DFT results

Q: What does MACE-MPA-0 (machine-learned potential) give for Co2Cu3NiAl6 (space group Pm, no. 6)?
A: The ΔHf is -0.4 eV/atom.

Task: estimate the WC result for the (100) surface of VO (space group P4/nmm) (12.6 Å film).
Answer: average DOS within approximately ±0.2 eV of the Fermi level 0.516 states/eV per atom